Calculated properties

Q: What does r2SCAN+rVV10 with HSE06 band edges give for the HfN(100)/single-layer SnS junction (remark: the sheet didn't stay whole; this method failed a lab check: a barrier's change between two contacts, against spectra)?
A: The φBn is 0.783 eV and the φBp is 1.36 eV.